compound & symmetry & method & result \\
\hline
TaW & Cm & r²SCAN & mean atoms-in-molecules (AIM) basin volume for Ta 15.5 Å3; mean atoms-in-molecules (AIM) basin volume for W 18.2 Å3 \\
barium iron arsenide BaFe$_{4}$As$_{12}$ & Im$\bar{3}$ & r²SCAN & d(log moment)/d(log volume) 2.42; inverse volume compressibility 112 GPa \\
cesium rubidium niobium telluride CsRb$_{2}$NbTe$_{4}$ & I$\bar{4}$2m & r²SCAN+rVV10 & volume per atom 43.3 Å³ per atom \\
intermetallic FeNi$_{14}$Pd & Amm2 & r²SCAN & Fe 3d orbital occupancy per atom 6.6; normalized first moment of the occupied Fe 3d projected density of states about E$_{F}$ -3.67 eV; Ni 3d orbital occupancy per atom 8.8; normalized first moment of the occupied Ni 3d projected density of states about E$_{F}$ -2.33 eV; Pd 4d orbital occupancy per atom 9.3; normalized first moment of the occupied Pd 4d projected density of states about E$_{F}$ -4.11 eV \\
Ti$_{6}$Ba$_{2}$O$_{11}$N$_{2}$ & Cm & r²SCAN & energy separation between the two highest valence bands 0.30 eV \\
DyAgPb & P63mc & r²SCAN & mean Bader charge on dysprosium atoms 1.55 e; mean Bader charge on silver atoms -0.68 e; mean Bader charge on lead atoms -0.87 e \\
silver gold indium selenide AgAuIn$_{2}$Se$_{4}$ & I$\bar{4}$2m & r²SCAN+rVV10 & mean Bader charge on silver atoms 0.32 e; mean Bader charge on gold atoms 0.03 e; mean Bader charge on indium atoms 1.13 e; mean Bader charge on selenium atoms -0.65 e \\
BaAuGa & P-6m2 & r²SCAN & Fermi-level density of states g(E$_{F}$) in the presence of SOC 0.47 per eV per atom \\
niobium molybdenum selenide NbMoSe$_{4}$ & P$\bar{6}$m2 & HSE & maximum absolute local magnetic moment on Nb (atomic-sphere integration) 0.55 μB \\
lanthanum platinum antimonide LaPtSb & P6$_{3}$mc & r²SCAN+rVV10 & 400–700 nm absorption cross section per volume of a sphere in water in the small-particle limit 14 μm²/μm³; 700–1350 nm absorption cross section per volume of a sphere in water in the small-particle limit 3.4 μm²/μm³ \\
Sr5Pu3O12 & Amm2 & r²SCAN+U & saturation magnetisation μ_0M_s 0.37 T \\
intermetallic Ti$_{3}$Sn & Pmmn & r²SCAN & plasma frequency ω$_{p}$ 1.89 eV; r.m.s. Fermi speed 2.20 ×10⁵ m/s; ρλ 32.4 ×10⁻¹⁶ Ω m²; ω$_{p}$,min 1.48 eV; Drude plasma energy (maximum over directions) 2.11 eV; ρλ product along the best axis 23.9 ×10⁻¹⁶ Ω m² \\